* α-Ti<sub>3</sub>SiC<sub>2</sub>, (10-11) slab: DFT-r2SCAN surface energy per unit area 2.32 J/m²
* hexagonal Yb<sub>2</sub>Fe<sub>3</sub>O<sub>7</sub> (space group #194), (10-12) slab: DFT-r2SCAN surface energy per unit area 1.05 J/m²